DFT-PBEsol gives AsBr2RbSn2 in P-6m2, #187 (on the lattice of RbPb2AsBr2) a B0 of 26 GPa.
DFT-PBEsol gives fluorite TiO2 in Fm-3m a B0 of 274 GPa. In the lab, TiO2 (phase not stated) shows a bulk modulus of 203 GPa (adiabatic, with K' = 4.9, shock compression).